{"compound": "H-capped Ge(111) surface, one H per top-layer Ge atom", "system": "reaction Ge-H* + AlMe3 → Ge-AlMe2* + CH4 (ligand exchange on a hydrogen-ended surface), A = 1.25 nm² per surface cell", "method": "rev-vdW-DF2//r2SCAN+rVV10", "remark": "not checked against measurements", "activation energy from the adsorbed state [eV]": 0.78, "TS energy vs. separated reactants [eV]": 0.34, "activation energy of the reverse reaction starting from the adsorbed products [eV]": 1.42, "energetic span of the reaction path, desorption included (largest rise from any state to a later one) [eV]": 0.78}
{"compound": "low-density amorphous SiO2 network", "system": "reaction Si-O + NH3 → Si-NH2 + H-O of one molecule with one Si-O bond, at the bond site of the lowest-energy saddle point identified", "method": "rev-vdW-DF2 on r2SCAN+rVV10 geometries", "remark": "barely checked against measurements; the glass is a bond-switching model; probably about 0.2 eV too low, to judge by coupled cluster on molecules", "activation energy E_a from the lowest-energy pre-reaction state at the bond [eV]": 1.39}
{"compound": "amorphous La2Si2O7", "system": "reaction Si-O + CH3OH → Si-OCH3 + H-O of one molecule with one Si-O bond, at one 1.66 Å bond picked as typical, with the attacked Si bonded to 4 O, and the leaving O to 2 Si at an angle of 118° to the bond", "method": "r2SCAN+rVV10", "remark": "barely checked against measurements; a learned potential made the glass; other bonds change too; probably about 0.2 eV too low, to judge by coupled cluster on molecules; the search is unsure in glasses with a metal; includes the molecule's move from another atom, where it may react more easily", "activation energy E_a from the lowest-energy pre-reaction state at the bond [eV]": 1.25}
{"compound": "H-covered InN(0001)", "system": "reaction B(C2H5)3(g) + H* → B(C2H5)2* + C2H6(g) (exchange with a surface group; the molecule's C atom bonds to the surface group's H atom, and the rest of the molecule stays on the surface) at a surface In atom, H on three top atoms in four, 1.30 nm² cell", "method": "r2SCAN+rVV10", "remark": "not checked against measurements", "activation energy from the adsorbed state [eV]": 0.88, "TS energy vs. separated reactants [eV]": 0.16, "activation energy of the reverse reaction starting from the adsorbed products [eV]": 0.62, "energetic span of the reaction path, desorption included (largest rise from any state to a later one) [eV]": 0.88}